Computed values

3R-LaCuO2 | r²SCANh (remark: the highest polar mode's) | νTO(Γ): 621 cm^-1